Simulation summary

C20H18Cr in P21/c by r2SCAN+rVV10 shifted to the HSE06 gap -> n(589 nm) at 36° from c 1.82, refractive index at 589 nm for light polarized along b 1.86, RI at 589 nm (vibration direction 45° from a) 2.29
InMg₄Sn in P4/mmm by DFT-r2SCAN -> EFG tensor eigenvalue Vzz for Mg -0.07 ×10²¹ V/m², Mg quadrupolar asymmetry parameter ηQ 0.09, unsigned quadrupole coupling constant (QCC) of Mg 0.351 MHz, highest zero-field quadrupole resonance frequency of the Mg nuclei 0.105 MHz, EFG tensor eigenvalue Vzz for In -6.82 ×10²¹ V/m², In quadrupolar asymmetry parameter ηQ 0.00
Zn2Sn3O8 in C2/m by DFT-r2SCAN -> bulk modulus K 138 GPa
FeLaP in P4/nmm by r2SCAN+rVV10 -> magnetic moment per atom 0.0 μB per atom